Calculated properties

crystal & symmetry & functional & result \\
\hline
HfRh5Ge & P4/mmm & r2SCAN & closest Rh–Ge contact distance 2.46 Å; closest Hf–Rh contact distance 2.76 Å; Rh–Rh nearest-neighbor distance 2.76 Å \\
orthorhombic Mg5 Nd1 Ni1 & Cmcm & r2SCAN & closest Mg–Ni contact distance 2.65 Å; closest Nd–Ni contact distance 2.79 Å; Mg–Mg nearest-neighbor distance 2.97 Å \\